S in place of one Cu atom in the top plane of the Cu(110) surface
functional: BEEF-vdW on rescaled rev-vdW-DF2 geometries
remark: the same calculation in rev-vdW-DF2 missed its lab check on pure metals; metastable, as the impurity lies lower away from the site
substitution energy of S for Cu (S referenced to gas-phase H<sub>2</sub>S minus H<sub>2</sub>, Cu to solid Cu): -0.92 eV
segregation energy ΔE<sub>seg</sub> referenced to a like site 3.7 Å beneath the surface (negative values favour this site): -1.68 eV

Si-terminated NbSi<sub>2</sub>(10-12) with one Nb atom 1.2 Å below the surface replaced by Ti
functional: BEEF-vdW on rescaled rev-vdW-DF2 geometries
remark: the same calculation in rev-vdW-DF2 missed its lab check on pure metals
formation energy of substitutional Ti on the Nb site (referenced to the elemental solids): -0.08 eV
segregation energy ΔE<sub>seg</sub> referenced to a like site 4.1 Å beneath the surface (negative values favour this site): -0.18 eV

As in place of one Ti atom 1.8 Å below the Si-terminated C54-TiSi2(111) surface, axes a < b < c, As relaxes off the site
functional: r2SCAN+rVV10 on rescaled rev-vdW-DF2 geometries
remark: the same calculation in rev-vdW-DF2 missed its lab check on pure metals; the clean surface is partly reconstructed; metastable, as the impurity lies lower away from the site
substitution energy E<sub>sub</sub> with AsH<sub>3</sub> gas minus 3/2 H<sub>2</sub> as the As reservoir and solid Ti as the Ti reservoir: 2.62 eV
segregation energy ΔE<sub>seg</sub> referenced to a like site 4.7 Å beneath the surface (negative values favour this site): -1.48 eV

Ru(10-11) slab with a single Al-for-Ru substitution at 2.3 Å depth
functional: RPBE on rescaled rev-vdW-DF2 geometries
remark: the same calculation in rev-vdW-DF2 missed its lab check on pure metals
formation energy of substitutional Al on the Ru site (referenced to the elemental solids): -0.64 eV
segregation energy ΔE<sub>seg</sub> referenced to a like site 4.4 Å beneath the surface (negative values favour this site): 0.05 eV